| compound | symmetry | system | theory | remark | result |
|---|---|---|---|---|---|
| amorphous In-Ga oxide (In:Ga = 1:2) | - | Ga atom (neighbours O at 1.80, 1.84, 1.99 and 2.05 Å; H at 1.68 Å; nearest metal Ga at 2.79 Å; 1.68 Å from the defect) at an O vacancy holding one H (charge -1; as H on metal; the missing O was bonded to 4 Ga; nearest metals Ga at 1.7 Å, Ga at 2.0 Å, Ga at 2.2 Å, Ga at 2.2 Å and Ga at 3.3 Å) | HSE06 ΔSCF on r²SCAN geometries | not checked against measurements; a learned potential made the glass; it may ionize in a larger cell; metals trap two of the electrons, and in HSE06 such forms are almost never as stable as charge +1; without the cell's charged background, about 0.2 eV higher per unit of positive charge | E$_{B}$(Ga 2p) − ⟨E$_{B}$(Ga 2p, defect-free film)⟩ 0.11 eV |
| bromine-doped 2H-WS$_{2}$ (P63/mmc) at a doping level of 5.7×10²⁰ atoms/cm³ (1.56% S-site substitution) | - | bulk layered crystal, periodic array of neutral dopants, at the undoped r2SCAN+rVV10 lattice, no spin-orbit coupling | r²SCAN on r²SCAN+rVV10 geometries | the same calculation in HSE06 missed its lab check; the sampled k-points may miss some valleys | m*$_{e}$,opt of the undoped host at matched carrier density with jellium compensation 0.602 m0; unscreened plasma frequency of the undoped host with the same number of electrons in a jellium background 1.15 eV |
| CH$_{3}$N(CH$_{3}$)CH$_{2}$C(CH$_{3}$)O on the mixed aluminum/nickel-terminated NiAl (110) surface | - | - | RPBE//rev-vdW-DF2 | the same calculation in rev-vdW-DF2 missed its lab check | chemisorption or physisorption energy (negative if bound) 0.18 eV; ΔE$_{f}$ [CH$_{4}$(g)/H$_{2}$O(g)/NH$_{3}$(g)/H$_{2}$(g) reference] 6.56 eV |
| gaseous InCl(OH) | - | name: chloro(hydroxo)indium | binary-encounter-Bethe (BEB) theory on Hartree-Fock orbitals with an ωB97M-V threshold | not checked against measurements | total cross section for ionization by electron impact at 70 eV 8.69 Å²; total cross section for ionization by electron impact at 100 eV 8.60 Å²; total cross section for ionization by electron impact at 200 eV 7.12 Å²; total cross section for ionization by electron impact at 500 eV 4.38 Å²; total cross section for ionization by electron impact at 1000 eV 2.72 Å² |
| regular Al-O bond near the a-Al$_{2}$O$_{3}$/a-In$_{3}$GaZn$_{2}$O$_{8}$ interface | - | 0.1 Å into the amorphous In3GaZn2O8 from interface 1, total charge 0, reaction: Al-O + H2 → Al-H + H-O | RPBE + transition-state theory with a kT/h prefactor | one path at one site in one model; not checked against measurements | log10(k$_{forward}$ [s⁻¹]), ZPE included, at 125 °C -12.3; log10(k$_{forward}$ [s⁻¹]), ZPE included, at 400 °C -1.8; log10 of the ZPE-corrected reverse rate constant in s⁻¹ at 125 °C 0.1; log10 of the ZPE-corrected reverse rate constant in s⁻¹ at 400 °C 5.6 |
| gas-phase ion-pair formation e⁻ + AlCl(OEt) → AlCl⁻ + OEt⁺ (rearranged) + e⁻ | - | - | ωB97M-V//ωB97X-D3(BJ) | not checked against measurements | thermochemical reaction threshold ΔE(0 K) 8.83 eV |
| monoclinic HfO$_{2}$ | P2$_{1}$/c, #14 | point defect V$_\text{O}$, on the O site with 4 Hf neighbours at a mean 2.20 Å, net spin 1 μB at charge +1 and 0 μB at charge 0, in a metastable form at charge +1 | DFT (r2SCAN) | the host also self-traps holes; such energies were too low in their lab check | vertical luminescence energy for valence-band hole capture, initial defect charge 0 2.00 eV; vertical optical transition energy for hole ionization at q = +1 3.88 eV |
| bare Ru(0001) slab | - | (1-ethyl-1,4-cyclohexadiene)(ethylbenzene)ruthenium adsorbed on a full inhibitor layer of acetylacetone (enol) (bound by Hacac → C5H7O2* + ½ H2; 2.5 per nm²), 1.57 nm² cell, gas at 10 Pa | transition-state theory on optB88-vdW//r²SCAN+rVV10 | not checked against measurements; with estimated vibrations | log10 of the equilibrium site occupancy (fraction of sites) by the intact molecule at 250 °C, neglecting reactions -4.1 |
| the gas-phase reaction InMe3(thf) → InMe3 + THF | - | thf: tetrahydrofuran | ωB97M(2)//PBE0-D3(BJ) | this method missed its lab check | bond dissociation enthalpy at 298 K 58.3 kJ mol⁻¹ |
| zincblende GeSi | - | point defect Sn$_\text{Si}$, ordered model, neutral, 1e20 defects/cm³ | r²SCAN + T-matrix and Boltzmann transport | this method missed its lab check; the real, disordered material conducts heat much less well | decrease in the lattice contribution to the thermal conductivity at 300 K 59 %; additional thermal resistivity at 300 K 11 m K/kW |
| a-In–Ga–Zn–O with cation ratio In:Ga:Zn = 2:1:1 | - | O atom (bonded to 2 In and 1 Ga; 3.73 Å from the defect) at interstitial H (charge -1; as a hydroxyl; nearest metals Zn at 2.5 Å, Zn at 2.6 Å, Ga at 2.7 Å, In at 2.8 Å and Ga at 3.0 Å) | HSE06 on r²SCAN geometries | such values missed their lab check; a learned potential made the glass; the structure isn't a minimum in HSE06; metals trap two of the electrons, and in HSE06 such forms are almost never as stable as charge +1; includes a lasting rearrangement of the glass | ¹⁷O C_Q -4.40 MHz |
| Al(N(CH$_{3}$)$_{2}$)Cl* → Al(N(CH$_{3}$)$_{2}$)* + Cl* on the Al/Sc-terminated Al$_{3}$Sc(111) surface | - | - | rev-vdW-DF2 | this method puts whole depositions too far uphill | ΔE of reaction with adsorbates at infinite separation 0.28 eV |